We ran a mean-field microkinetic model on r2SCAN+rVV10//rev-vdW-DF2 (worse than guessing on published processes) on thermal ALD of Co on Co(0001) from Co(Me-amd)2, then chd (doses: 10 Pa for 2 s then 100 Pa for 10 s, with 5 s purges, Me-amd: N,N'-dimethylacetamidinate, chd: 1,3-cyclohexadiene) (remark: this model missed its lab check; the model has no sink for the precursor's carbon, so any that stays limits growth; the precursor may be bound too weakly, as this method favours another spin; saturation is unsure, as dense layers rebuild the surface; self-limited growth, with solid C favoured) and found that its net growth per cycle (GPC) of Co at 100 °C is 1.3 atoms/nm², its net growth per cycle (GPC) of Co at 300 °C is 0.71 atoms/nm² and its net growth per cycle (GPC) of Co at 400 °C is 1.9 atoms/nm².